Computed values

TiZr2Se3Te3 (P3m1, trigonal), pressurized to 1.5 GPa | rev-vdW-DF2 | mean atomic volume 25.2 Å³ per atom